Q: What does GW (G₀W₀@PBE) give for ordered Si0.5Sn0.5 in No. 186 (pressure: 4 GPa)?
A: The theoretical smallest direct gap is 0.775 eV.

Q: What does rev-vdW-DF2 give for VMoSe2Te2 in No. 187?
A: The magnetic moment is 0.15 μ_B/atom.

Q: What does r²SCAN give for LuCu4Ga in No. 65?
A: The ρ(300 K) is 9.5 micro-ohm cm.

Q: What does SCAN give for YScAg2Ge2 in P3m1 (remark: doubtful: it includes the strain energy of another functional's geometry)?
A: The ΔEf is -0.68 eV atom⁻¹.

Q: What does r²SCAN give for La2Al2Se in No. 166?
A: The ρ(300 K) is 62.9 micro-ohm cm.

Q: What does r²SCAN give for Si6GeCSn4 in C2 (+1.2% biaxial strain in the (001) plane)?
A: The longest Sn–neighbour distance in the first coordination sphere is 2.630 angstrom and the εzz (z normal to the (001) plane) is -1.021 %.

Task: estimate the GGA-PBEsol result for Mg4GeSe4S in No. 8.
Answer: ΔEf -1.08 eV atom⁻¹

Q: What does r²SCAN give for MgZn3S3Se in No. 38?
A: The mean electronic dielectric constant ε∞ is 5.199 and the long-wavelength refractive index n∞ averaged over polarisation directions is 2.280.

Q: What does PET-OMAD-S (machine-learned potential) give for Hg3SeTe2 in No. 119 (uniaxial strain ∥ [100]: -2.25%, transverse dimensions constant)?
A: The strain-induced change in total energy is 3.434 meV per atom and the longitudinal stress in uniaxial tension (+) or compression (−) is -1.523 GPa.

Task: estimate the BLYP result for LiScNiSi in No. 216 (+2.4% (001) biaxial strain).
Answer: mean atomic volume 14.1 A^3/atom

Q: What does Hartree-Fock give for RbInO2 in No. 166 (+3% uniaxial strain parallel to [0001])?
A: The theoretical smallest direct gap is 11.78 eV.

Q: What does SevenNet-0 (machine-learned potential) give for NbTa2 in Fd-3m?
A: The mean atomic volume is 18.9 A^3/atom.

Q: What does PET-OMAD-S (machine-learned potential) give for InGa3Al3N7 in No. 160?
A: The lowest zone-center optical phonon frequency (negative if imaginary) is 58.65 cm-1, the direction-averaged lattice contribution to the thermal conductivity at 300 K is 65.51 W/(m K), the phonon thermal conductivity perpendicular to the c-axis at 300 K is 82.80 W/(m K), the κL,c(300 K) is 30.93 W/(m K) and the isotopically pure lattice thermal conductivity κ_pure at 300 K, averaged over x, y and z is 69.40 W/(m K).

Task: estimate the r²SCAN result for AgAuZnGeTe4 in I-4 (on the lattice of AgAuCdGeTe4).
Answer: lowest zone-center optical phonon frequency (negative if imaginary) 23.48 cm-1

Task: estimate the r²SCAN result for In3AsSb2 in No. 115.
Answer: mean atomic volume 32.9 A^3/atom

Task: estimate the BLYP result for PdAuPtSn2 in No. 156 (fixed PdAuNiSn2 cell).
Answer: near-Fermi-level density of states (DOS, window half-width ≈ 0.2 eV) 0.338 states/eV per atom

Task: estimate the PBEsol+DMFT result for YMn2GeSi in No. 107.
Answer: largest persistent d-electron local moment in the paramagnet 1.988 μ_B and largest unscreened (instantaneous) d-shell local moment 2.642 μ_B

Q: What does AM05 give for Ti2TaMo3 in No. 65?
A: The mean atomic volume is 15.6 A^3/atom.

Q: What does DFT-LDA give for Sc6BCSn2 in No. 225?
A: The ΔEf is -0.78 eV atom⁻¹.

Task: estimate the GGA-PBEsol result for NbRhGe in No. 216 (remark: doubtful).
Answer: static εr 31.3

Task: estimate the PET-OMAD-S+D3(BJ) (machine-learned potential) result for Cd6SeS3Te2 in No. 5.
Answer: mean atomic volume 27.3 A^3/atom

Task: estimate the optB88-vdW result for CsHgBrI2 in No. 11.
Answer: mean atomic volume 44.0 A^3/atom

Q: What does r²SCAN+SOC give for ordered In1.5Al0.5Se3 in No. 146 (+1.5% (0001) biaxial strain)?
A: The strain-induced change in total energy is 4.631 meV per atom and the mean in-plane stress (negative in compression) is 1.968 GPa.

Task: estimate the r²SCAN result for In2GaP3 in No. 119 (pressure: 2 GPa) (remark: without LO-TO splitting).
Answer: highest Γ-point phonon frequency 360 cm-1

Q: What does PET-MAD-S 1.6 (machine-learned potential) give for wurtzite gallium nitride (+3% (11-20) biaxial strain)?
A: The strain-induced change in total energy is 24.38 meV per atom and the mean in-plane stress (negative in compression) is 11.11 GPa.

Task: estimate the HSE result for LuBiO4 in C2/c (on the lattice of ScBiO4) (remark: without LO-TO splitting).
Answer: highest Γ-point phonon frequency 715 cm-1

Task: estimate the HSE result for CoPt2Ni in No. 123 (remark: doubtful: the run may have ended in a false, metastable or unconverged electronic or spin state).
Answer: lowest zone-center optical phonon frequency (negative if imaginary) 115.8 cm-1

Task: estimate the optB88-vdW result for N in C2221 (at 2 GPa).
Answer: mean atomic volume 15.8 A^3/atom

Task: estimate the r²SCAN+SOC result for ScMo5 in No. 12 (-1.5% (001) biaxial strain).
Answer: near-Fermi-level density of states (DOS, window half-width ≈ 0.2 eV) 0.665 states/eV per atom, strain-induced change in total energy 9.290 meV per atom and mean in-plane stress (negative in compression) -6.205 GPa

Q: What does PET-OMAD-S+D3(BJ) (machine-learned potential) give for Ag3VTe4 in No. 215?
A: The vL (polycrystal) is 2.431 km s⁻¹, the shear sound speed (polycrystalline) is 1.264 km s⁻¹ and the Debye temperature ΘD from the average sound velocity is 137.8 K.

Task: estimate the GGA-PBEsol result for Ta4Nb3 in No. 191.
Answer: ΔEf 0.15 eV atom⁻¹

Q: What does PET-MAD-S 1.6 (machine-learned potential) give for barium zinc oxysulfide in No. 156?
A: The lowest zone-center optical phonon frequency (negative if imaginary) is 84.17 cm-1, the direction-averaged lattice contribution to the thermal conductivity at 300 K is 3.317 W/(m K), the phonon thermal conductivity perpendicular to the c-axis at 300 K is 3.265 W/(m K), the κL,c(300 K) is 3.421 W/(m K) and the isotopically pure lattice thermal conductivity κ_pure at 300 K, averaged over x, y and z is 3.335 W/(m K).